First-principles data

We ran r2SCAN+rVV10 on ZrTeS4 [P2/m] and found that its shear modulus is 22.9 GPa, its Young's modulus is 56.3 GPa, its Poisson ratio is 0.23, its density is 4.02 g/cm³, its hydrostatic bulk modulus is 26.1 GPa and its universal anisotropy index is 5.0. We ran r2SCAN meta-GGA on potassium biselenite [#2] and found that its shear modulus is 15.0 GPa, its Young's modulus is 37.3 GPa, its Poisson ratio is 0.24, its density is 3.25 g/cm³, its hydrostatic bulk modulus is 23.8 GPa and its universal anisotropy index is 0.41. When Y₁₀NiAl₃ [#194] is calculated with r2SCAN meta-GGA, the shear modulus is 29.3 GPa, the Young's modulus is 74.4 GPa, the Poisson ratio is 0.27, the density is 4.44 g/cm³, the hydrostatic bulk modulus is 53.9 GPa and the universal anisotropy index is 0.02. We ran r2SCAN+rVV10 on TeSe₂ [#1] and found that its shear modulus is 11.7 GPa, its Young's modulus is 29.6 GPa, its Poisson ratio is 0.27, its density is 5.43 g/cm³, its hydrostatic bulk modulus is 16.8 GPa and its universal anisotropy index is 6.5. When BaCuF5 [C2/m] is calculated with r2SCAN meta-GGA, the shear modulus is 33.2 GPa, the Young's modulus is 83.8 GPa, the Poisson ratio is 0.26, the density is 5.17 g/cm³, the hydrostatic bulk modulus is 55.1 GPa and the universal anisotropy index is 1.7. We ran r2SCAN meta-GGA on CuPdAsS₂ [#36] and found that its shear modulus is 39.8 GPa, its Young's modulus is 106 GPa, its Poisson ratio is 0.33, its density is 5.82 g/cm³, its hydrostatic bulk modulus is 103 GPa and its universal anisotropy index is 0.46. We ran r2SCAN meta-GGA on La2ScSn2 [P4/mbm] and found that its shear modulus is 39.4 GPa, its Young's modulus is 97.3 GPa, its Poisson ratio is 0.23, its density is 6.09 g/cm³, its hydrostatic bulk modulus is 61.1 GPa and its universal anisotropy index is 0.44. We ran r2SCAN+rVV10 on La₂YScSb₄ [#10] and found that its shear modulus is 35.6 GPa, its Young's modulus is 89.8 GPa, its Poisson ratio is 0.26, its density is 6.02 g/cm³, its hydrostatic bulk modulus is 62.2 GPa and its universal anisotropy index is 1.3. When zinc chromate(VI) [#63] is calculated with r2SCAN meta-GGA, the shear modulus is 42.9 GPa, the Young's modulus is 109 GPa, the Poisson ratio is 0.27, the density is 4.21 g/cm³, the hydrostatic bulk modulus is 74.2 GPa and the universal anisotropy index is 0.39. When Mg3Ag8 [C2/m] is calculated with r2SCAN meta-GGA, the shear modulus is 29.7 GPa, the Young's modulus is 80.0 GPa, the Poisson ratio is 0.35, the density is 8.08 g/cm³, the hydrostatic bulk modulus is 86.8 GPa and the universal anisotropy index is 2.1. Measurements on Pd17Se15 (Pm-3m) find a density of 8.3 g/cm³ (palladseite, synthetic). When Pd₁₇Se₁₅ [#221] is calculated with r2SCAN meta-GGA, the shear modulus is 34.4 GPa, the Young's modulus is 93.3 GPa, the Poisson ratio is 0.36, the density is 8.13 g/cm³, the hydrostatic bulk modulus is 109 GPa and the universal anisotropy index is 0.06. We ran r2SCAN+rVV10 on Ba₄Ir₂CuZn [#187] and found that its shear modulus is 6.4 GPa, its Young's modulus is 17.5 GPa, its Poisson ratio is 0.38, its density is 6.26 g/cm³, its hydrostatic bulk modulus is 20.0 GPa and its universal anisotropy index is 17. We ran r2SCAN meta-GGA on DyMn₆Ge₆ [#191] and found that its shear modulus is 97.3 GPa, its Young's modulus is 235 GPa, its Poisson ratio is 0.21, its density is 8.15 g/cm³, its hydrostatic bulk modulus is 134 GPa and its universal anisotropy index is 0.11. We ran r2SCAN+rVV10 on La6SiP2S3 [C2/m] and found that its shear modulus is 45.1 GPa, its Young's modulus is 113 GPa, its Poisson ratio is 0.26, its density is 5.23 g/cm³, its hydrostatic bulk modulus is 77.4 GPa and its universal anisotropy index is 1.1. We ran r2SCAN+U on CaMo₂O₂(PO₄)₂ [#15] and found that its shear modulus is 71.6 GPa, its Young's modulus is 180 GPa, its Poisson ratio is 0.26, its density is 4.19 g/cm³, its hydrostatic bulk modulus is 123 GPa and its universal anisotropy index is 0.33. When TiW₃P₄ [#6] is calculated with r2SCAN meta-GGA, the shear modulus is 117 GPa, the Young's modulus is 291 GPa, the Poisson ratio is 0.24, the density is 10.2 g/cm³, the hydrostatic bulk modulus is 180 GPa and the universal anisotropy index is 0.80.